DFT results

famatinite-type Cu₃AsSe₄
functional: r2SCAN
phonon-limited resistivity at 300 K along the best direction in r2SCAN, with any correction for spin-orbit coupling: 66.00 μΩ cm

hexagonal RuScGe (P6̄2m, hexagonal)
functional: r2SCAN
phonon-limited resistivity at 300 K along the best direction in r2SCAN, with any correction for spin-orbit coupling: 28.50 μΩ cm

ScC (Pnma)
functional: r2SCAN
phonon-limited resistivity at 300 K along the best direction in r2SCAN, with any correction for spin-orbit coupling: 84.10 μΩ cm

orthorhombic PdMg₄La (Pmma, orthorhombic)
functional: r2SCAN
phonon-limited resistivity at 300 K along the best direction in r2SCAN, with any correction for spin-orbit coupling: 38.54 μΩ cm

rhombohedral Ti₈C₄N (R3̄m, rhombohedral)
functional: r2SCAN
phonon-limited resistivity at 300 K along the best direction in r2SCAN, with any correction for spin-orbit coupling: 32.24 μΩ cm

trigonal Y₂CaS₃ (P3̄m1, trigonal)
functional: r2SCAN
phonon-limited resistivity at 300 K along the best direction in r2SCAN, with any correction for spin-orbit coupling: 36.56 μΩ cm

orthorhombic Ga₃Zr₄Ge (Pmm2, orthorhombic)
functional: r2SCAN
phonon-limited resistivity at 300 K along the best direction in r2SCAN, with any correction for spin-orbit coupling: 12.97 μΩ cm

tetragonal Cu₂LaSi₂ (I4/mmm, tetragonal)
functional: r2SCAN
phonon-limited resistivity at 300 K along the best direction in r2SCAN, with any correction for spin-orbit coupling: 12.30 μΩ cm

monoclinic RuHo₃C₄ (C2/m, monoclinic), spin-orbit: if heavy
functional: r2SCAN
phonon-limited resistivity at 300 K along the best direction in r2SCAN, with any correction for spin-orbit coupling: 47.27 μΩ cm
ratio of the highest to the lowest resistivity by direction in r2SCAN, with any correction for spin-orbit coupling: 2.42
phonon-limited resistivity at 77 K by Ziman's formula in r2SCAN, with any correction for spin-orbit coupling: 8.33 μΩ cm
rise of the phonon-limited resistivity with temperature at 300 K in r2SCAN, with any correction for spin-orbit coupling: 0.420 % per K
Drude lifetime of the electrons at 300 K: 7.63 fs
plasma energy in r2SCAN: 3.12 eV

L12 Rh₃Sc
functional: r2SCAN
phonon-limited resistivity at 300 K along the best direction in r2SCAN, with any correction for spin-orbit coupling: 14.06 μΩ cm

Sc10Ge3As3 (P-62m)
functional: r2SCAN
phonon-limited resistivity at 300 K along the best direction in r2SCAN, with any correction for spin-orbit coupling: 77.19 μΩ cm

hexagonal Ag₅Sr (P6/mmm, hexagonal)
functional: r2SCAN
phonon-limited resistivity at 300 K along the best direction in r2SCAN, with any correction for spin-orbit coupling: 4.73 μΩ cm